First-principles data

akimotoite (MgSiO₃) (space group R3̄), -1.5% equibiaxial strain in (0001)
functional: rigid-ion Morse (force field)
energy relative to the unstrained structure: 6.510 meV atom⁻¹
average in-plane stress (σ_xx + σ_yy)/2 (tensile > 0): -7.747 GPa

monoclinic HfNbSi₂O₈ (space group P2), ε_[100] = -1.2%, uniaxial
functional: PBE
energy relative to the unstrained structure: 0.812 meV atom⁻¹
axial stress under uniaxial loading (tensile positive): -1.685 GPa

tetragonal Na₂NiCoAs₂ (space group P4̄m2), -2.25% equibiaxial strain in (110)
functional: PET-OMat-S (machine-learned potential)
energy relative to the unstrained structure: 4.264 meV atom⁻¹
average in-plane stress (σ_xx + σ_yy)/2 (tensile > 0): -1.747 GPa

Sr2NiMoO6 (space group Fm-3m), +2% biaxial strain in the (001) plane
functional: PET-OMat-S (machine-learned potential)
energy relative to the unstrained structure: 7.137 meV atom⁻¹
average in-plane stress (σ_xx + σ_yy)/2 (tensile > 0): 4.354 GPa

cubic NdRh₃C (space group Pm3̄m), -0.75% equibiaxial strain in (001)
functional: revPBE
energy relative to the unstrained structure: 1.405 meV atom⁻¹
average in-plane stress (σ_xx + σ_yy)/2 (tensile > 0): -1.987 GPa

GeSi5N8 (space group Pm), +2% biaxial strain in the (001) plane, other dimensions held
functional: GFN1-xTB (tight binding)
energy relative to the unstrained structure: 11.89 meV atom⁻¹
average in-plane stress (σ_xx + σ_yy)/2 (tensile > 0): 7.910 GPa

AgAl (space group R-3m), +2.4% uniaxial strain along [0001], other dimensions held
functional: SevenNet-0 (machine-learned potential)
energy relative to the unstrained structure: 4.944 meV atom⁻¹
axial stress under uniaxial loading (tensile positive): 3.655 GPa

tetragonal Fe₂Ni₄GeSi (space group P4/mmm), +2% equibiaxial strain in (001)
functional: PET-OMat-S (machine-learned potential)
energy relative to the unstrained structure: 3.136 meV atom⁻¹
average in-plane stress (σ_xx + σ_yy)/2 (tensile > 0): 2.132 GPa

MnP-type NiSi (space group Pnma), -1% biaxial strain in the (001) plane
functional: PET-MAD-S 1.6 (machine-learned potential)
energy relative to the unstrained structure: 1.872 meV atom⁻¹
average in-plane stress (σ_xx + σ_yy)/2 (tensile > 0): -2.571 GPa

orthorhombic CaMnSnO₄ (space group Imma), ε_[100] = +1%, uniaxial
functional: rigid-ion Morse (force field)
energy relative to the unstrained structure: 0.701 meV atom⁻¹
axial stress under uniaxial loading (tensile positive): 1.637 GPa

rhombohedral Li₅NCl₂ (space group R3̄m), ε_[11̄00] = +1.5%, uniaxial
functional: PBEsol+D3(BJ)
energy relative to the unstrained structure: 0.621 meV atom⁻¹
axial stress under uniaxial loading (tensile positive): 1.281 GPa

monoclinic LiYO₂, +2.4% equibiaxial strain in (001)
functional: PET-OMat-S (machine-learned potential)
energy relative to the unstrained structure: 7.524 meV atom⁻¹
average in-plane stress (σ_xx + σ_yy)/2 (tensile > 0): 3.843 GPa

tetragonal Hf₅CN₄ (space group I4/mmm), ε_[110] = -1.5%, uniaxial
functional: PET-OMat-S (machine-learned potential)
energy relative to the unstrained structure: 4.277 meV atom⁻¹
axial stress under uniaxial loading (tensile positive): -7.911 GPa

tetragonal GdErV₂O₈ (space group I4̄m2), +1.2% shear deformation between [110] and [001]
functional: CHGNet 0.3.0 (machine-learned potential)
energy relative to the unstrained structure: 0.183 meV atom⁻¹
shear stress component: 0.347 GPa

NbP (space group I41md), -1.5% uniaxial strain along [001]
functional: PBEsol
energy relative to the unstrained structure: 2.640 meV atom⁻¹
axial stress under uniaxial loading (tensile positive): -3.503 GPa

monoclinic Zr₂CoNiSi₄ (space group Pm), +0.75% equibiaxial strain in (001)
functional: CHGNet 0.3.0 (machine-learned potential)
energy relative to the unstrained structure: 0.669 meV atom⁻¹
average in-plane stress (σ_xx + σ_yy)/2 (tensile > 0): 0.949 GPa